| formula | space group | system | method | remark | result |
|---|---|---|---|---|---|
| wurtzite zinc oxide | - | N-Cu pair (N_O–Cu_Zn), charge +2, spin 1, about Cs symmetry, nucleus: O with 1 N at 1.36 Å and 2 Zn at 2.11 Å, 1.36 Å from the atom with the most spin | DD-PBE0 on HSE06 geometries | - | a_iso(¹⁷O) -12.4 MHz; anisotropic ¹⁷O hyperfine coupling constant b (A∥ = a + 2b) -13.7 MHz; nuclear quadrupole coupling constant of ¹⁷O -10.8 MHz; integrated spin magnetization in the atom's Voronoi volume 0.224 electrons |
| monoclinic HfO2 | P21/c | Si on Hf's site next to interstitial H, charge 0, spin 1/2, about C1 symmetry, nucleus: O with 3 Hf at 2.10 to 2.18 Å, 2.55 Å from the atom with the most spin | PBEsol on HSE06 geometries | this charge is never the stable one | a_iso(¹⁷O) -21.0 MHz; anisotropic ¹⁷O hyperfine coupling constant b (A∥ = a + 2b) -4.89 MHz; nuclear quadrupole coupling constant of ¹⁷O 0.89 MHz; integrated spin magnetization in the atom's Voronoi volume 0.041 electrons |
| IGZO (InGaZnO4) | P2/m, No. 10 | Zn-on-In antisite defect (Zn_In), Ga and Zn ordered in rows, charge 0, spin 1/2, on the In site with 6 O at a mean 2.19 Å, about C2h symmetry, nucleus: O with 1 Ga at 1.90 Å and 2 In at 2.16 Å, 2.82 Å from the atom with the most spin, mean of 2 alike | r2SCAN on HSE06 geometries | in a test radical the isotropic part was over 25% off the all-electron value | a_iso(¹⁷O) 4.03 MHz; anisotropic ¹⁷O hyperfine coupling constant b (A∥ = a + 2b) 0.17 MHz |
| HZO (HfZrO4) | Pc, No. 7 | H-F pair (H_i–F_O), polar orthorhombic phase, Hf and Zr in alternate (001) planes, charge -1, spin 1/2, on the O site with 1 Hf and 2 Zr at a mean 2.11 Å, about C1 symmetry, nucleus: O with 2 Hf at 2.04 to 2.08 Å, 1 Zr at 2.17 Å and 1 H at 2.32 Å, 3.38 Å from the atom with the most spin | DD-PBE0 on HSE06 geometries | this charge is never the stable one | a_iso(¹⁷O) -12.4 MHz; anisotropic ¹⁷O hyperfine coupling constant b (A∥ = a + 2b) -4.85 MHz; nuclear quadrupole coupling constant of ¹⁷O 1.94 MHz; integrated spin magnetization in the atom's Voronoi volume 0.049 electrons |
| sapphire (alumina) | - | vacancy-Ge pair (V_Al–Ge_Al), charge -1, spin 1/2, about C1 symmetry, nucleus: O with 3 Al at 1.77 to 1.84 Å, 2.7 Å from the atom with the most spin | DD-PBE0 on HSE06 geometries | - | a_iso(¹⁷O) -4.89 MHz; anisotropic ¹⁷O hyperfine coupling constant b (A∥ = a + 2b) -4.01 MHz; nuclear quadrupole coupling constant of ¹⁷O 3.98 MHz; integrated spin magnetization in the atom's Voronoi volume 0.020 electrons |
| β-gallium oxide | C2/m, No. 12 | As-on-O substitution (As_O), charge 0, spin 1/2, on the O site with 3 Ga at a mean 1.91 Å, about Cs symmetry, nucleus: O with 4 Ga at 1.84 to 2.19 Å, 2.94 Å from the atom with the most spin | PBEsol on HSE06 geometries | this charge is never the stable one | a_iso(¹⁷O) -21.4 MHz; anisotropic ¹⁷O hyperfine coupling constant b (A∥ = a + 2b) -5.17 MHz; nuclear quadrupole coupling constant of ¹⁷O -2.32 MHz; integrated spin magnetization in the atom's Voronoi volume 0.033 electrons |
| quartz (silica) | P3221, No. 154 | O-O pair (O_i–O_i), charge 0, spin 1, about C1 symmetry, nucleus: O with 2 Si at 1.62 to 1.63 Å, 3.48 Å from the atom with the most spin | DD-PBE0 on HSE06 geometries | - | a_iso(¹⁷O) -1.94 MHz; anisotropic ¹⁷O hyperfine coupling constant b (A∥ = a + 2b) -1.22 MHz; nuclear quadrupole coupling constant of ¹⁷O -5.92 MHz; integrated spin magnetization in the atom's Voronoi volume 0.010 electrons |
| hafnon (hafnium silicate) | - | vacancy-vacancy pair (V_O–V_O), charge -1, spin 1/2, about C1 symmetry, nucleus: O with 1 Si at 1.70 Å and 2 Hf at 2.08 to 2.22 Å, 4.08 Å from the atom with the most spin | r2SCAN on HSE06 geometries | this charge is never the stable one; in a test radical the isotropic part was over 25% off the all-electron value | a_iso(¹⁷O) -16.2 MHz; anisotropic ¹⁷O hyperfine coupling constant b (A∥ = a + 2b) -2.07 MHz |